compound, symmetry, theory, result
As2SeTh2, P-3m1, M06-2X, computed direct band gap 2.688 eV
BiO4Sc, C2/c, DFT-PBEsol, conduction-band effective mass 0.34 m_e